DFT results

| Formula | Symmetry | System | Functional | Remark | Result |
|---|---|---|---|---|---|
| InGaZnO4 with an amorphous structure | - | O atom (bonded to 1 In, 1 Ga and 2 Zn; 2.34 Å from the defect) at an O vacancy (charge +2; the missing O was bonded to 3 In and 1 Ga; nearest metals Ga at 2.2 Å, In at 2.2 Å, In at 2.3 Å, In at 2.6 Å and Ga at 3.4 Å) | r²SCAN | such values missed their lab check; a learned potential made the glass | ¹⁷O NMR quadrupolar coupling parameter C_Q 3.37 MHz; electric-field-gradient (EFG) asymmetry η 0.48 |
| Mn at the Cu(111)/N-terminated wurtzite AlN(000-1) coincidence interface | - | solute replacing the most open Cu atom, one per 0.72 nm², 13:9 surface-cell coincidence, 13.9° rotation, strain on AlN -2.2% and -2.2% | r²SCAN | not checked against measurements; an idealized interface, with no sites tried inside the AlN | segregation energy relative to a substitutional site in bulk Cu (negative = favorable segregation) -0.81 eV |
| isolated Te⁰–Os⁰ atom pair | - | lowest-energy spin-unrestricted solution found | scalar-relativistic r²SCAN | spin-contaminated, so the true ground state's may differ | N_α − N_β at R = 0.6 Å 0.00 |
| α-quartz SiO2 | P3221 | Al on Si's site, charge 0, spin 1/2, about C1 symmetry, nucleus: Si with 4 O at 1.60 to 1.62 Å, 3.56 Å from the atom with the most spin | PBEsol on HSE06 geometries | HSE06, which gave the structure, may spread the hole too far | site spin magnetisation (Voronoi-cell integration) 0.000 electrons |
| cubic In2O3 | - | zirconium–oxygen defect pair (Zr_In–O_i), q = +1, 6-fold coordinated In site, host In–O bond lengths 2.13–2.23 Å | r²SCAN | - | Bader charge of one O atom 4.0 Å from the defect center -1.29 e; Bader charge of one O atom 5.2 Å from the defect center -1.27 e |
| wz-GaN:Ca,Si with 16.7% Ca and 16.7% Si as percentages of all cation sites | - | (0001)-oriented film at -2% biaxial strain, single Ga32Ca8Si8N48 special quasirandom structure, monodomain | r²SCAN+rVV10 | not checked against measurements | elastic stiffness coefficient c11 (Voigt notation) 306 GPa; elastic stiffness coefficient c12 (Voigt notation) 145 GPa; elastic stiffness coefficient c13 (Voigt notation) 106 GPa; elastic stiffness coefficient c33 (Voigt notation) 317 GPa; elastic stiffness coefficient c44 (Voigt notation) 69 GPa |
| Co at the Σ5 [001] symmetric tilt grain boundary with (210) boundary plane in fcc Ir | - | substitutional (Ir replaced), solute loading 6.05 atoms per nm² | LDA + Landauer transport | the same calculation in r2SCAN missed its lab check on pure metals' clean boundaries; the functionals differ widely on the added resistance; what a magnetic solute adds depends strongly on the functional; may not be converged | AR_↑ 1.29 fΩ m²; RA_↓ 1.09 fΩ m² |
| WS2 | - | S knock-on, 2H polytype, bonded to 3 W, 150-atom cell at 0 K, at r2SCAN+rVV10's lattice, kicked about 3° off the line of one of its bonds, towards that neighbour, 3° from pointing at a bonded neighbour, 47° from the c axis, on a line that passes 0.1 Å from the W atom 2.4 Å ahead | r²SCAN molecular dynamics | not checked against measurements | E_d (any lasting lattice damage) 16.4 eV; TDE for Frenkel pair production (PKA or any other atom) 16.4 eV |
| PtAl2(2 2 1) surface | Fm-3m | outer planes as cut: Pt/Al2/Pt/Al2 at depths of 0.0/0.5/1.0/1.5 Å | optB88-vdW//rev-vdW-DF2 | not checked against measurements | workfunction 4.55 eV |
| Y2Ni2In | Cmmm | r2SCAN structure, axes c < a < b | GGA-PBEsol | - | average Fermi velocity 5.20 ×10⁵ m/s |
| amorphous InGaZnO_x (In/Ga/Zn molar ratio 3/1/1) | - | In atom (bonded to 6 O; 2.58 Å from the defect) at interstitial H (charge +1; as a hydroxyl; nearest metals Zn at 2.4 Å, In at 2.6 Å, Ga at 2.7 Å, In at 3.1 Å and In at 3.1 Å) | r²SCAN | such values missed their lab check, which had only other elements; a learned potential made the glass | ¹¹⁵In quadrupole coupling C_Q (eQV_zz/h) 132 MHz; electric-field-gradient (EFG) asymmetry η 0.78 |
| amorphous InGaZnO_x (In/Ga/Zn molar ratio 1/2/1) | - | Zn atom (bonded to 3 O and 1 H; to 4 O without the defect; 1.92 Å from the defect) at an O vacancy holding two H (charge 0; as two H on metals; the missing O was bonded to 1 In, 2 Ga and 1 Zn; nearest metals Zn at 1.9 Å, Ga at 2.0 Å, In at 2.2 Å, Ga at 3.0 Å and Ga at 3.2 Å) | r²SCAN | such values missed their lab check; a learned potential made the glass; includes a lasting rearrangement of the glass | ⁶⁷Zn quadrupole coupling C_Q (eQV_zz/h) 29.8 MHz; electric-field-gradient (EFG) asymmetry η 0.76 |
| aqueous cleavage of the Si-Si bond of SiH(OSiH3)(SiH3)-SiH3 (a cluster model of silicon's native oxide) by water | - | associative reaction in pure water with 3 more waters included explicitly | PBE0-D3(BJ)/SMD//B3LYP-D4 | this method missed its lab check | ΔG_RC relative to isolated reactants (T = 25 °C) 22.7 kJ/mol; ΔG_TS1 relative to the sum of the isolated reactants (Si–O bond making, T = 25 °C) 87.6 kJ/mol; ΔG of the first intermediate (adduct) vs. separated reactants at 25 °C 82.2 kJ/mol; ΔG(IM2) relative to isolated reactants (adduct, T = 25 °C) 86.4 kJ/mol; Gibbs energy of the third transition state relative to the separated reactants (Si-Si breaks and 2 H transfers, 25 °C) 105.7 kJ/mol; relative Gibbs energy of the post-reaction complex (25 °C, separated reactants as zero) -60.4 kJ/mol |
| reaction Ru(CH2CHCHCH2)(PhEt)* → Ru(CH2CHCHCH)(PhEt)* + H* on Ru(0001) precovered with 3.8 NH per nm² | - | 1.59 nm² cell, PhEt: ethylbenzene | optB88-vdW//rev-vdW-DF2 | the same calculation in rev-vdW-DF2 missed its lab check on clean surfaces' barriers | transition-state energy relative to the adsorbed reactant 0.61 eV; E_TS − E(gas-phase reactant) -1.42 eV; transition-state destabilisation relative to the clean surface, both energies referenced to the gas (positive = less stable) 1.18 eV |
| electron-impact production of S⁺ from gaseous TeS with neutral Te and 2 free electrons in the final state | - | - | ωB97M-V//ωB97X-D3(BJ) | not checked against measurements | reaction threshold energy from thermochemistry at 0 K 13.55 eV |
| Si(110) surface covered with adsorbed hydrogen | - | reaction H* + H* → H2(g) (recombinative desorption) at two bonded surface atoms (Si-H and Si-H), surface cell area 1.25 nm² | transition-state theory on RPBE//r²SCAN+rVV10 | r2SCAN+rVV10 missed its lab check on barriers | log10 of the rate constant in s⁻¹ at 400 °C -6.3; log10 of the rate constant in s⁻¹ at 600 °C -1.7; log10 of the rate constant in s⁻¹ at 800 °C 1.1; log10 of the rate constant in s⁻¹ at 1000 °C 3.1 |